First-principles data

Q: What does PBEsol+DMFT give for Ca2Co2N3 (C2/m) (at 10 GPa)?
A: The calculated band gap is 0.0 eV.

Q: What does HSE give for Ca2TeF2 (P-3m1, No. 164) (-1.5% biaxial strain in the (11-20) plane, other dimensions held)?
A: The calculated band gap is 2.4 eV.

Task: estimate the r²SCAN result for TaPd6Bi (P4/mmm, No. 123).
Answer: calculated band gap 0.0 eV

Q: What does GGA-PBEsol give for Au6CuAl2 (C2/m, No. 12) (+2.4% biaxial strain in the (001) plane)?
A: The calculated band gap is 0.0 eV.

Task: estimate the DFT-LDA result for FeB (Pnma, No. 62) (spins up-down-up-down).
Answer: calculated band gap 0.0 eV
When FeB (Pnma) is measured, the band gap is 0 eV (a metal, no gap).

Task: estimate the DFT-LDA result for V7Ir (Im-3m, No. 229).
Answer: calculated band gap 0.0 eV

Task: estimate the evGW0@r2SCAN result for InGa4Sb5 (Imm2).
Answer: calculated band gap 0.8 eV

Task: estimate the rVV10 result for CaCd (Pnma).
Answer: calculated band gap 0.0 eV

Task: estimate the SOGGA11 result for NaCuNiSe2 (Cm).
Answer: calculated band gap 0.0 eV

Task: estimate the B3LYP result for GaSb3S2Se2Te2 (Cm, No. 8).
Answer: calculated band gap 0.9 eV

Q: What does HSE give for Ba2NiAg3Si2 (P3m1, No. 156) (at 2 GPa)?
A: The calculated band gap is 0.0 eV.

Q: What does TASK give for K3TaSeTe3 (R3m, No. 160) (+1% uniaxial strain along [0001], other dimensions held)?
A: The calculated band gap is 2.3 eV.

Q: What does r²SCAN give for La4Sn3 (R-3)?
A: The calculated band gap is 0.0 eV.

Q: What does HSE give for Cu2ZrTe3 (Imm2, No. 44)?
A: The calculated band gap is 1.1 eV.

Q: What does HSE give for V6AlSn (Pm-3, No. 200)?
A: The calculated band gap is 0.0 eV.

Task: estimate the optB86b-vdW result for pyrite-type SiN2 (+1.2% biaxial strain in the (001) plane).
Answer: calculated band gap 5.2 eV